First-principles data

- monoclinic NaSbO2 in #15, neutral vacancy on the Sb sublattice (V_Sb), 32-site supercell: LAK cell spin magnetic moment 1 μ_B, maximum local spin moment 0.086 μ_B
- rhombohedral Bi2MnTe4 in #166, neutral vacancy on the Te sublattice (V_Te) (next to 3 Bi), 28-site supercell: PBE+D3(BJ) cell spin magnetic moment 20 μ_B, maximum local spin moment 4.181 μ_B
- tetragonal LaSi2NbO8 in #119, In replacing Si (In_Si) (site 2 of 2), substitution level 1/8: GGA-PBEsol (remark: doubtful: two programs disagree under PBEsol) cell spin magnetic moment 0.323 μ_B
- orthorhombic Cd8S7Se in #65, As replacing S (As_S) (site 2 of 3), substitution level 1/14: r²SCAN (remark: doubtful: the moment doesn't fit the electron count, so bands are partly filled on this k-mesh) cell spin magnetic moment 0.555 μ_B, maximum local spin moment 0.139 μ_B
- cubic TiZrSrBaO6 in #216, Ga replacing Zr (Ga_Zr), substitution level 1/4: mBJ (remark: doubtful) cell spin magnetic moment 0.358 μ_B, maximum local spin moment 0.046 μ_B
- trigonal ZnMgO2 in #156, N replacing O (N_O) (next to 1 Mg and 3 Zn), x_N = 5.56%: r²SCAN cell spin magnetic moment 1 μ_B, maximum local spin moment 0.560 μ_B
- AgAlO2 in P63/mmc, Hg substituting for Al, under +1% of biaxial strain in the (0001) plane, 25% Hg: DFT-LDA (remark: doubtful: the moment doesn't fit the electron count, so bands are partly filled on this k-mesh) cell spin magnetic moment 0.580 μ_B, maximum local spin moment 0.211 μ_B
- triclinic Ga8Se7S in #1, neutral vacancy on the Ga sublattice (V_Ga) (site 1 of 8), 32-site supercell: MS2 (remark: doubtful: the moment doesn't fit the electron count, so bands are partly filled on this k-mesh) cell spin magnetic moment 0.771 μ_B, maximum local spin moment 0.122 μ_B
- InGaZnO4 in R3m, Pb substituting for Ga, 1 in 4: GGA-PBEsol (remark: doubtful) cell spin magnetic moment 0.115 μ_B, maximum local spin moment 0.025 μ_B
- HfZr2TiO8 in I-4, Sb substituting for Ti, 1 in 4: r²SCAN cell spin magnetic moment 0.999 μ_B, maximum local spin moment 0.253 μ_B
- B-Ta2O5 in C2/c, N substituting for O (site 2 of 3), 10% N: GGA-PBEsol cell spin magnetic moment 1 μ_B, maximum local spin moment 0.449 μ_B
- trigonal Al4Se3S in #156, Zn replacing Al (Zn_Al) (site 2 of 4), substitution level 1/16: PBE+D3(BJ) (remark: doubtful: the moment doesn't fit the electron count, so bands are partly filled on this k-mesh) cell spin magnetic moment 0.555 μ_B, maximum local spin moment 0.024 μ_B
- thiogallate-type Al2CdS4, In replacing Cd (In_Cd), substitution level 1/5: r²SCAN cell spin magnetic moment 1 μ_B, maximum local spin moment 0.288 μ_B
- rhombohedral LiSbBr4 in #166, neutral vacancy on the Br sublattice (V_Br) (next to 3 Li), 24-site supercell: DFT-LDA (remark: doubtful: the moment doesn't fit the electron count, so bands are partly filled on this k-mesh) cell spin magnetic moment 0.554 μ_B, maximum local spin moment 0.109 μ_B
- cotunnite-type CaH2 in #62, neutral interstitial F (F_i), 24-site supercell: GGA-PBEsol cell spin magnetic moment 0.994 μ_B, maximum local spin moment 0.050 μ_B
- Al2TeSe, Sb replacing Se (Sb_Se) in a sheet, substitution level 1/9: WC cell spin magnetic moment 0.995 μ_B, maximum local spin moment 0.184 μ_B